Computed values

r2SCAN+D3(BJ) predicts that an indium substitutional on germanium (6-fold site) in SrGe2O5 in C2/c, #15 (1 out of 8) has a net spin magnetization integrated over the cell of 1 μB and a maximum spin magnetic moment on a single atom of 0.266 μB.
r2SCAN+D3(BJ) predicts that a ruthenium substitutional on indium (site 1 of 4) in In2AlP2As in P3m1, #156 (1 out of 16) (remark: doubtful) has a net spin magnetization integrated over the cell of 1 μB and a maximum spin magnetic moment on a single atom of 0.448 μB.
LMBJ predicts that an iodine substitutional on tellurium (6-fold site) in BaZnTe2O7 in Ama2, #40 (1 out of 8) has a net spin magnetization integrated over the cell of 1 μB and a maximum spin magnetic moment on a single atom of 0.221 μB.
vdW-DF-cx gives a neutral ruthenium interstitial in Ba2RuN2 in I4/mmm, #139 (25-atom host supercell) (remark: doubtful: the moment doesn't fit the electron count, so bands are partly filled on this k-mesh) a net spin magnetization integrated over the cell of 2.832 μB and a maximum spin magnetic moment on a single atom of 0.646 μB.
r2SCAN meta-GGA predicts that a neutral vacant nitrogen site (site 4 of 4) in ordered Al0.75Ga0.25N in P3m1, #156 (32-atom host supercell) (remark: doubtful) has a net spin magnetization integrated over the cell of 0.188 μB and a maximum spin magnetic moment on a single atom of 0.013 μB.
r2SCAN meta-GGA gives a neutral vacant barium site in Ba2La2NiTe2O12 in R-3, #148 (38-atom host supercell) a net spin magnetization integrated over the cell of 6 μB and a maximum spin magnetic moment on a single atom of 1.912 μB.
r2SCAN+rVV10 gives an indium substitutional on tin in SrSnTeO6 in P312, #149 (1 out of 6) a net spin magnetization integrated over the cell of 1 μB and a maximum spin magnetic moment on a single atom of 0.110 μB.
DFT (PBEsol) gives a rhodium substitutional on aluminum in chalcopyrite silver aluminium sulfide (1 out of 8) a net spin magnetization integrated over the cell of 2 μB and a maximum spin magnetic moment on a single atom of 0.891 μB.
HSE06 hybrid DFT predicts that Mg2Cd2Zn4AsTe7 in P1, #1 (closely spaced impurity pair) (remark: doubtful) has a net spin magnetization integrated over the cell of 0.243 μB and a maximum spin magnetic moment on a single atom of 0.087 μB.
DFT (PBEsol) gives Mn substituting for Ag in AgCu2PS4 in Pmn21 (1 in 4) a net spin magnetization integrated over the cell of 4 μB and a maximum spin magnetic moment on a single atom of 3.425 μB.
mBJ gives a neutral interstitial fluorine atom in strontium orthogermanate in P21/m, #11 (28-atom host supercell) a net spin magnetization integrated over the cell of 1 μB and a maximum spin magnetic moment on a single atom of 0.600 μB.
HSE06 hybrid DFT gives a neutral potassium-on-tin antisite (6-fold site) in ordered K0.5Na0.5SnCl3 in R3, #146 (30-atom host supercell) (remark: doubtful) a net spin magnetization integrated over the cell of 0.500 μB and a maximum spin magnetic moment on a single atom of 0.179 μB.